## YNaO2 [C2/m, No. 12]
r2SCAN+D3(BJ)-ATM results
calculated band-gap energy: 5.15 eV

## NiPtCu8 [P4/m, No. 83]
DFT-r2SCAN results
density of states within about 0.4 eV of the Fermi energy: 0.436 states/eV per atom
maximum phonon frequency at Γ (simulation cell): 250.0 cm^-1
formation energy referenced to the I4/m phases of PtCu4 and NiCu4: 4.615 meV/atom

## LiO4Cl [I-42m]
DFT (LDA) results
electron band mass: 0.74 m_e

## MoNi [P4/mmm, No. 123]
PET-OMat-S (machine-learned potential) results
remark: without LO-TO splitting
highest Γ-point phonon frequency: 232 cm^-1

## KRbNaInF6 [F-43m, No. 216]
SevenNet-l3i5 (machine-learned potential) results
formation energy from the elements: -2.80 eV/atom

## Tl2PtBr2Cl4 [I4/mmm, No. 139]
DFT-PBEsol results
remark: doubtful
average ε∞: 4.999
zero-frequency electronic refractive index (directional average): 2.236

## Zn3S2Te [Imm2, No. 44]
MS1 results
volume: 22.5 Å³/atom

## YTeBr [P4/nmm, No. 129], with the lattice vectors of YTeCl
vdW-DF-C09 results
calculated direct band gap: 0.434 eV

## Ba2Ag5BiSe2S4 [C2/m]
DFT-PBEsol results
polycrystalline longitudinal elastic wave velocity vl: 3.498 km/s
transverse sound velocity vt of the polycrystalline aggregate: 1.634 km/s
elastic Debye temperature θD: 191.6 K

## BaVN3 [Cmcm, No. 63]
DFT-HSE06 results
remark: doubtful
calculated band-gap energy: 0.36 eV

## BeAl2SiP4 [I-42m]
DFT-PBEsol results
remark: doubtful
average ε∞: 9.036
zero-frequency electronic refractive index (directional average): 3.006

## Cr2Pt3 [I4/mmm, No. 139]
PET-OMat-S (machine-learned potential) results
remark: without LO-TO splitting
highest Γ-point phonon frequency: 277 cm^-1